Calculated properties

PBEsol at r2SCAN's lattice predicts that a nitrogen–hafnium defect pair (NO–HfGa) in β-Ga2O3 (charge 0, at a 4-fold site of O and a 6-fold site of Ga, C1 symmetry) has a length of the shortest N–Ga bond at the defect center of 1.850 angstrom.